DFT results

When the gas-phase reaction [Sc(tBu)3]2 → 2 Sc(tBu)3 is calculated with a collision-limit estimate on r2SCAN-D4//PBE0-D3(BJ) (remark: not checked against measurements; the functionals disagree widely; a species has a lower, rearranged form; at the collision or kT/h limit), the upper bound on log10(k∞/s⁻¹) at 300 °C is 13.1 and the upper bound on log10(k∞/s⁻¹) at 400 °C is 13.1. We ran rev-vdW-DF2 on the cyclic adsorbate cyclo[C(CO)CCHCHCH] on a Pt(111) slab (remark: this method missed its lab check) and found that its formation energy taking H2O(g), CH4(g) and H2(g) as reference states is 7.08 eV. When CH3CH2C(O)CCCHCHCH adsorbed on the Mo (321) facet is calculated with optB88-vdW//rev-vdW-DF2 (remark: the same calculation in rev-vdW-DF2 missed its lab check), the formation energy taking CH4(g), H2O(g) and H2(g) as reference states is 4.96 eV. When the dication [TiF(OH)(H2O)4]²⁺ in water (oct., spin mult. 1) is calculated with B3LYP-D4/C-PCM with no outer waters, the highest harmonic frequency is 3818 cm^-1. We ran r2SCAN+rVV10 on an antiparallel bilayer of CdI2-type CaCl2 on InSe with its upper layer shifted 5/12 of the cell's long diagonal from AbbA AcB stacking (sites lettered from the bottom, anions in capitals, strained to a common lattice, AbbA BaC is at 1/3) (remark: not checked against measurements) and found that its E − E(AbbA BaC) is 10.46 meV per unit cell, its vdW gap d_vdW (atomic plane to atomic plane) is 3.157 Å and its potential step (top vacuum minus bottom vacuum) is 54.4 mV. We ran transition-state theory on HSE06-D3(BJ)//r2SCAN+rVV10 on the reaction OH* + BuSH → SBu* + H2O (BuSH = butanethiol) on GaN(0001), with OH on three in four of the top Ga atoms and H2O on the rest (1.05 nm² cell, gas at 10 Pa) (remark: not checked against measurements; other bonds change too; the polar slab has an unscreened field; the slab has a lower form) and found that its −k_B d ln k_des/d(1/T) of the gaseous product at 250 °C is 0.43 eV and its log10 of the first-order rate constant for desorption of the gaseous product in s⁻¹ at 250 °C is 12.4. We ran HSE on N_O–V_O in HfO2 in Pca21 (charge 0, spin 1/2, on the O site with 3 Hf at a mean 2.10 Å and the O site with 4 Hf at a mean 2.18 Å, about C1 symmetry, nucleus: Hf with 5 O at 2.08 to 2.19 Å and 1 N at 2.12 Å, 3.92 Å from the atom with the most spin) (remark: hardly checked against measurements for such a metal; the electron may be partly the host's own; the orbital term is left out, and may be large; the isotropic part lacks core polarization) and found that its ¹⁷⁷Hf A-tensor eigenvalue of smallest magnitude is 49.8 MHz, its principal component of A(¹⁷⁷Hf) with the second-largest magnitude is 51.7 MHz and its ¹⁷⁷Hf A-tensor eigenvalue of largest magnitude is 71.4 MHz. We ran r²SCAN on interstitial O in a non-crystalline In-Ga-Zn mixed oxide (In:Ga:Zn = 1:4:1 by moles of metal) (site optimized at q = 0 to a peroxide unit, with Ga neighbors 1.95 and 2.09 Å from one O and 1.92 and 1.96 Å from the other) (remark: a learned potential made the glass; not checked against measurements, and a related check on crystals missed; one site in one model) and found that its (0/−2) charge transition level above the VBM is 0.27 eV. When Co_i in 4H-SiC (N↑ − N↓ equivalent to 2 μB at q = +1 and 1 μB at q = 0, higher-lying local minimum at q = 0) is calculated with r2SCAN + one-dimensional multiphonon theory with HSE06 coupling (remark: one charge is never the lowest (negative U); one vibration describes it poorly; such values missed their lab check badly, and real capture can be far faster), the direct NMP hole capture cross section, 300 K, charge state 0 is 1e-19 cm². We ran r2SCAN+rVV10//rev-vdW-DF2 on the reaction BCl* → B* + Cl* on Cu(111) (remark: not checked against measurements) and found that its energy of reaction with all species adsorbed separately is 0.77 eV. We ran HSE on an O vacancy near the interface of nitrided SiO2 on the polar faces of 4H-SiC (0.6 Å into the amorphous SiO2 from interface 2, the C face, (000-1), of 4H-SiC against nitrided SiO2, at a site bonded to 1 C + 1 Si) (remark: one site in one model; one charge is only metastable; this method missed its lab check; includes rebonding) and found that its vertical -1 → 0 trap level referenced to the VBM of 4H-SiC is 1.15 eV, its E_rel (q: -1 → 0, after the vertical transition) is 4.03 eV and its ΔQ (0/-1) is 11.5 amu^½ Å. When gaseous TiMe3⁻ (triplet, anion of: trimethyltitanium) is calculated with ωB97M-V//ωB97X-D3(BJ) (remark: the singlet is spin-contaminated, so the true gap may differ much; a ground state's spin is unsure), the electronic energy of the singlet state with respect to the triplet state is 0.14 eV. We ran PBE0-D3(BJ) on the gas-phase reaction GeH3(NH2) → GeH2 + NH3 (remark: not checked against measurements) and found that its heat of reaction at 298 K (ΔH, negative if exothermic) is 148.9 kJ/mol and its reaction entropy at 298 K and 1 bar is 137 J/(mol K). We ran DLPNO-CCSD(T)/CBS//B3LYP-D4 plus ωB97M-V/SMD solvation on aqueous Si-O scission with HF as the etching species (Si(OSiH3)F2-OSiH3 cluster for SiO2) (no further explicit waters, etchant at 1 mol/L, associative path) (remark: this method missed its lab check) and found that its ΔG‡ at 25 °C (maximum rise in G from the reactants or any prior minimum) is 120.8 kJ/mol and its log10 of the pseudo-first-order Eyring rate constant per bond in s⁻¹ at 25 °C and 1 mol/L etchant is -8.4. We ran HSE06 on r2SCAN geometries on a Zn atom (neighbours O at 1.82, 1.93 and 2.05 Å; nearest metal Zn at 2.51 Å; 2.3 Å from the defect) at an O vacancy (charge +1; the missing O was bonded to 1 Ga and 3 Zn; nearest metals Zn at 2.0 Å, Zn at 2.1 Å, Zn at 2.3 Å, Zn at 3.0 Å and Ga at 3.0 Å) in amorphous Ga-Zn oxide (Ga:Zn = 1:2) (remark: not checked against measurements; a learned potential made the glass; the isotropic part lacks core polarization; this form is never the stable one in HSE06) and found that its isotropic ⁶⁷Zn hyperfine coupling constant is 94.0 MHz, its smallest-magnitude principal value of the ⁶⁷Zn hyperfine tensor is 84.0 MHz, its ⁶⁷Zn hyperfine tensor eigenvalue of second-largest magnitude is 88.0 MHz and its ⁶⁷Zn HFC tensor principal value of greatest magnitude is 111 MHz. When a shorted capacitor of wurtzite AlN (0001) between Ir(110) electrodes (8 cation planes thick, fcc Ir strained to fit the film, abrupt single-domain model) is calculated with RPBE on r2SCAN+rVV10 geometries (remark: the same calculation in r2SCAN+rVV10 missed its lab check; includes any change in the interface's bonding), the electron barrier change ΔΦ_n upon polarization switching (away from the electrode minus toward it) is 0.48 eV. We ran binary-encounter-Bethe (BEB) theory on Hartree-Fock orbitals with an ωB97M-V threshold on gaseous SiMeBr2 (name: dibromo(methyl)silicon) (remark: not checked against measurements) and found that its ⟨σ_ion v⟩ for Maxwellian electrons at kT_e = 2 eV is 5e-16 m³/s, its ⟨σ_ion v⟩ for Maxwellian electrons at kT_e = 3 eV is 3.7e-15 m³/s, its ⟨σ_ion v⟩ for Maxwellian electrons at kT_e = 5 eV is 2.2e-14 m³/s and its ⟨σ_ion v⟩ for Maxwellian electrons at kT_e = 10 eV is 1.1e-13 m³/s. We ran HSE06 on r2SCAN geometries on a Zn atom (bonded to 5 O at 1.95 to 2.34 Å) in a-InGaZnO (In:Ga:Zn = 5:1:6) (non-defective cell, melt-quench realization 1) (remark: such values missed their lab check; a learned potential made the glass) and found that its ⁶⁷Zn NMR quadrupolar coupling parameter C_Q is -20.9 MHz. We ran r²SCAN on O_i diffusion in β-Si3N4 (path: the lowest for long-range travel along one line, charge -2) (remark: not checked against measurements) and found that its E_mig is 0.56 eV. When a substrate-free ZrO2 film with a thickness of 4 cation layers, cut parallel to the (111) plane of the polar Pca21 crystal (polar axis [001], coverage of 4 H2O per 46 Å² on each face, with 1 H⁺ per 46 Å² shifted from the positive face to the negative face) is calculated with r2SCAN+rVV10 (remark: not checked against measurements; some molecules are loosely bound and turn easily; sensitive to the arrangement of H; the k-mesh can miss a band edge), the χ (bulk CBM, P⁺ surface) is 1.89 eV and the electron affinity from the bulk CBM at the negative polar surface is 1.10 eV. When the iodine–gold neutral-atom pair in isolation (lowest electronic state found, unrestricted calculation) is calculated with scalar-relativistic r2SCAN, the difference between the numbers of majority- and minority-spin electrons at 0.4 Å is 2, the difference between the numbers of majority- and minority-spin electrons at 0.45 Å is 2, the difference between the numbers of majority- and minority-spin electrons at 0.5 Å is 2, the difference between the numbers of majority- and minority-spin electrons at 0.6 Å is 4, the difference between the numbers of majority- and minority-spin electrons at 0.8 Å is 2 and the difference between the numbers of majority- and minority-spin electrons at 1 Å is 0.00. When a rutile TiO2 supercell (8 formula units) with 4 Sc and 4 Sb substituting for Ti atoms (lowest arrangement found, stress-free, space group Cmmm, the ideal rutile cell's axes a ≤ b, single domain at 0 K and fixed strain) is calculated with r2SCAN+rVV10 with PBEsol's Born charges and ε∞ (remark: this method missed its lab check; undoped rutile TiO2 comes out much too soft), the large-signal permittivity along c over ±1 MV/cm is 14.6, the induced polarization ΔP_c (E ∥ c, 1 MV/cm) is 1.21 μC cm⁻² and the c-axis energy storage density (ESD) at 1 MV/cm is 0.61 J/cm³. We ran HSE06 on r2SCAN geometries on an O atom (bonded to 1 In, 2 Ga and 1 Zn; 2.73 Å from the defect) at an O vacancy (charge 0; the missing O was bonded to 2 In, 1 Ga and 1 Zn; nearest metals Zn at 1.8 Å, In at 1.9 Å, In at 2.7 Å, Ga at 3.3 Å and Ga at 3.5 Å) in amorphous InGaZnO4 (cooled at 270 K/ps) (remark: such values missed their lab check; a learned potential made the glass; includes a lasting rearrangement of the glass) and found that its ¹⁷O quadrupolar coupling constant C_Q is 2.71 MHz. When C_O–V_O in sapphire (Al2O3) (net charge +2 e) is calculated with r²SCAN, the net atomic charge from Bader analysis for one Al atom 1.6 Å from the center of the defect is 2.44 e, the net atomic charge from Bader analysis for one O atom 2.1 Å from the center of the defect is -1.44 e, the net atomic charge from Bader analysis for one Al atom 2.3 Å from the center of the defect is 2.47 e, the net atomic charge from Bader analysis for one O atom 2.3 Å from the center of the defect is -1.67 e, the mean Bader charge on 2 Al atoms at 2.4 Å from the defect centre is 2.47 e and the net atomic charge from Bader analysis for one Al atom 2.5 Å from the center of the defect is 2.49 e. We ran GGA-PBEsol on the band of the twist of CH2 bonded to two C (one mode per cell) at the reacting site after the step O-H* + Si(nPr)Cl3 → O-Si(nPr)Cl2* + HCl on (101) surface of α-cristobalite SiO2 with 4.9 Q³ silanols/nm² (1.6 nm² per periodic cell) (remark: such values missed their lab check in r2SCAN+rVV10; the product may have lower forms) and found that its wave number (harmonic) is 1278 cm^-1. When Ni/Si-terminated NiSi(010) with one Ni atom 5.0 Å below the surface replaced by Sn (lattice constants ordered b < a < c) is calculated with BEEF-vdW on rescaled rev-vdW-DF2 geometries (remark: the same calculation in rev-vdW-DF2 missed its lab check on pure metals), the substitution energy (Sn taken from solid α-Sn, Ni returned to ferromagnetic solid Ni) is 3.94 eV. We ran transition-state theory on rev-vdW-DF2//r2SCAN+rVV10 on bis(ethylcyclopentadienyl)ruthenium adsorbed on a full inhibitor layer of HCOOH (bound by HCOOH → CHO2* + ½ H2; 7.6 per nm²) on bare (0001) face of ruthenium (in-plane cell area 1.57 nm², pressure of the gas 10 Pa) (remark: not checked against measurements; with estimated vibrations) and found that its log10(θ) at adsorption-desorption equilibrium for the intact molecule, 250 °C, reactions ignored is -7.9. We ran r²SCAN on polar orthorhombic (Pca21) HfO2 with Ce on 6.25% of the cation sites ((001) film at -1% biaxial strain, one quasi-random Hf30Ce2O64 cell, uniform polarization reversal with oxygen crossing the cation planes, through Pbcm) (remark: the same calculation in r2SCAN+rVV10 missed its lab check; real films switch at far lower fields) and found that its intrinsic E_c from the steepest slope of the path (forward) is 20.2 MV/cm and its intrinsic coercive field for backward switching, from the steepest slope of the energy path is 20.3 MV/cm. We ran rev-vdW-DF2 on MoSSe on WSe2 (bilayer, AbA CbC, S-Mo-Se bottom to top) (stacking sequence read from the bottom up, capital letters denote anions, lattice-matched by strain) (remark: not checked against measurements) and found that its valence band edge E_v relative to the vacuum above the top surface is -4.697 eV and its conduction band minimum relative to the top vacuum level is -4.020 eV. When a Cl atom (bonded to Si, and to Mg of the surface; one of 4 alike) of intact adsorbed SiCl4 on clean MgO(100) (adsorbate coverage of 0.71 per nm²) is calculated with PBEsol ΔSCF on r2SCAN+rVV10 geometries (remark: not checked against measurements; a bond of the surface opens), the ΔE_B(Cl 2p3/2) relative to Si-bonded Cl in SiCl4 gas is -2.81 eV. We ran r2SCAN+rVV10 on Zn_Al in zinc-blende AlSb and found that its Q_Bader(Zn), q = -1 is 0.35 e. When Al on Zr's site in amorphous Ru50Zr50 (mean over sites) is calculated with RPBE on r2SCAN geometries (remark: not checked against measurements; a learned potential made the glass; only 1 site gave a value), the substitution energy relative to bulk Al and bulk Zr is 0.35 eV.